monoclinic InGa5I6 (space group C2/m) | r2SCAN+rVV10 | nearest-neighbour Ga–I distance 3.19 Å | nearest-neighbour In–I distance 3.36 Å
triclinic Bi6PuO12 (space group P-1) | r2SCAN+U | nearest-neighbour Pu–O distance 1.87 Å | nearest-neighbour Bi–O distance 2.11 Å
WO3 (space group Pm) | r²SCAN | nearest-neighbour W–O distance 1.69 Å
RbLaCuO3 (space group C2/m) | r²SCAN | nearest-neighbour Cu–O distance 1.92 Å | nearest-neighbour La–O distance 2.44 Å | nearest-neighbour Rb–O distance 2.86 Å
monoclinic La2RhAgIn (space group P2_1/m) | r²SCAN | nearest-neighbour Rh–In distance 2.74 Å | nearest-neighbour La–Rh distance 2.84 Å | nearest-neighbour Ag–In distance 2.94 Å
trigonal Zr2Ni4GaAl (space group P-3m1) | r²SCAN | nearest-neighbour Ni–Al distance 2.44 Å | nearest-neighbour Ni–Ga distance 2.44 Å | nearest-neighbour Zr–Ni distance 2.69 Å
tetragonal Y2MgRuC (space group P4/mmm) | r²SCAN | nearest-neighbour Ru–C distance 1.96 Å | nearest-neighbour Y–C distance 2.52 Å | nearest-neighbour Y–Mg distance 3.19 Å
Rh2MnSi (space group P4/mmm) | r²SCAN | nearest-neighbour Rh–Mn distance 2.58 Å | nearest-neighbour Rh–Si distance 2.58 Å
orthorhombic Hf2ZnN (space group Cmcm) | r²SCAN | nearest-neighbour Hf–N distance 2.19 Å | d_NN(Zn–Zn) 2.55 Å
rhombohedral Hf2CuAl3 (space group R-3m) | r²SCAN | nearest-neighbour Cu–Al distance 2.56 Å | nearest-neighbour Hf–Al distance 3.00 Å
Ba2GaGe (space group P21/m) | r²SCAN | nearest-neighbour Ga–Ge distance 2.67 Å | nearest-neighbour Ba–Ge distance 3.45 Å
tetragonal LaCo4Ge2 (space group P4_2/mnm) | r²SCAN | nearest-neighbour Co–Ge distance 2.48 Å | nearest-neighbour La–Ge distance 3.02 Å